{"compound": "C9H8ClNO3", "space_group": "P-1", "method": "r²SCAN+rVV10", "E_hull [meV per atom]": 342, "cohesive energy [eV per atom]": 4.90, "D_calc [g/cm^3]": 1.57}
{"compound": "DyAlGe", "space_group": "Cmcm, #63", "method": "DFT-r2SCAN", "L*": 77, "a* coordinate in CIELAB color space": 2, "colour coordinate b*": -1, "C*": 2}
{"compound": "titanium(III) oxyfluoride", "space_group": "Pmmn, #59", "method": "r²SCAN+U+rVV10", "splitting between the top valence band and the next same-spin band [eV]": 0.00}
{"compound": "NbVMn2", "space_group": "P4/mmm, #123", "method": "DFT-r2SCAN", "bulk modulus [GPa]": 85}